Calculated properties

r²SCAN-L run on gold germanide (Au3Ge2) (space group P-1) finished: mean density of states in a window of roughly ±0.2 eV centred on E_F = 0.339 states/eV per atom
PBEsol run on vanadium molybdenum silicide (V3Mo3Si2) (space group R32), (10-10) facet, d_slab = 5.8 Å finished: mean density of states in a window of roughly ±0.2 eV centred on E_F = 1.095 states/eV per atom